Computed values

| formula | space group | method | result |
|---|---|---|---|
| ScInO3 | R32 | SevenNet-0 (machine-learned potential) | Hill shear modulus 59.70 GPa; Hill-averaged Young's modulus 159.2 GPa; C11 257.2 GPa; C12 140.7 GPa; C13 111.0 GPa; C33 209.6 GPa |
| Zn₆Te₅Se | P31m | MACE-MPA-0 (machine-learned potential) | C44 18.19 GPa; Poisson's ratio (Hill) 0.304; aggregate compressional wave velocity VP 3.771 km/s; isotropic aggregate VS 2.001 km/s; elastic Debye temperature θD 217.3 K |